First-principles data

According to MACE-MPA-0 (machine-learned potential), a neutral P-on-In antisite in AlIn3P4 (space group P-43m) (32-atom cell, from the pure elements) has a formation energy E$_{f}$ of 1.76 eV.
According to PBEsol, a neutral vacant fluorine site ($\mathrm{Va_{F}}$) in orthorhombic Ta$_{2}$F (space group #69) (Ta-rich case, periodic cell with 36 atoms) has a formation energy E$_{f}$ of 2.53 eV.
According to MACE-MPA-0+D3(BJ) (machine-learned potential), a neutral Ga-on-In antisite in InGaO3 (space group R-3) (40-atom cell, from the pure elements) has a formation energy E$_{f}$ of -0.45 eV.
According to PBEsol, a neutral Sb vacancy in CaZn2AsSb (space group P3m1) (30-atom cell, from the pure elements) has a formation energy E$_{f}$ of 1.97 eV.
According to PW91, a neutral vacant hydrogen site ($\mathrm{Va_{H}}$) in monoclinic KH$_{2}$PO$_{3}$S (space group #8) (32-atom cell, chemical potentials of the pure elements) (remark: doubtful: it includes the strain energy of another functional's geometry) has a formation energy E$_{f}$ of 2.27 eV.
At the r2SCAN level, neutral palladium on the cobalt site ($\mathrm{Pd_{Co}}$) (site 2 of 5) in monoclinic PdCo$_{5}$ (space group #8) (Pd-rich case, periodic cell with 36 atoms) (remark: doubtful: it includes the strain energy of another functional's geometry) shows a formation energy E$_{f}$ of 0.34 eV.
According to r2SCAN, neutral gallium on the aluminum site ($\mathrm{Ga_{Al}}$) (site 3 of 3) in monoclinic ordered Al$_{1.5}$Ga$_{0.5}$O$_{3}$ (space group #8) (30-atom cell, chemical potentials of the pure elements) (remark: doubtful: it includes the strain energy of another functional's geometry) has a formation energy E$_{f}$ of 2.97 eV.
According to AM05, neutral tin on the tellurium site ($\mathrm{Sn_{Te}}$) in beta-stannous telluride (Te-rich case, periodic cell with 32 atoms) (remark: doubtful: it includes the strain energy of another functional's geometry) has a formation energy E$_{f}$ of 1.70 eV.
According to PBEsol, a neutral O vacancy (site 2 of 3) in beta-Mg2P2O7 (space group C2/m) (33-atom cell, from the pure elements) (remark: doubtful) has a formation energy E$_{f}$ of 3.92 eV.
According to LAK, a neutral vacant oxygen site ($\mathrm{Va_{O}}$) (site 4 of 4) in rhombohedral Pt$_{3}$InAgO$_{8}$ (space group #160) (26-atom cell, chemical potentials of the pure elements) (remark: doubtful: it includes the strain energy of another functional's geometry) has a formation energy E$_{f}$ of 1.90 eV.
According to LDA, neutral carbon on the silicon site ($\mathrm{C_{Si}}$) (site 2 of 2) in trigonal TiSiC$_{2}$ (space group #156) (32-atom cell, chemical potentials of the pure elements) (remark: doubtful: it includes the strain energy of another functional's geometry) has a formation energy E$_{f}$ of 5.12 eV.
At the MACE-MPA-0 (machine-learned potential) level, neutral cobalt on the copper site ($\mathrm{Co_{Cu}}$) (site 1 of 2) in orthorhombic Cu$_{2}$AgCo (space group #25) (32-atom cell, chemical potentials of the pure elements) shows a formation energy E$_{f}$ of 0.24 eV.
According to PBEsol, neutral nitrogen on the sulfur site ($\mathrm{N_{S}}$) in hexagonal Zr$_{2}$N$_{2}$S (space group #194) (30-atom cell, chemical potentials of the pure elements) has a formation energy E$_{f}$ of 3.90 eV.
According to r2SCAN, neutral argon in an interstitial position ($\mathrm{Ar_{i}}$) in tetragonal lanthanum orthoniobate (space group #88) (24-atom cell, chemical potentials of the pure elements) has a formation energy E$_{f}$ of 4.91 eV.
At the PET-OMAD-S (machine-learned potential) level, neutral tin on the germanium site ($\mathrm{Sn_{Ge}}$) in cubic ordered Sn$_{0.125}$Si$_{0.375}$Ge$_{0.5}$ (space group #215) (32-atom cell, chemical potentials of the pure elements) shows a formation energy E$_{f}$ of 0.33 eV.
According to optB88-vdW, a neutral W vacancy in WP (space group P-6m2) (36-atom cell, W-rich) (remark: doubtful: it includes the strain energy of another functional's geometry) has a formation energy E$_{f}$ of 0.43 eV.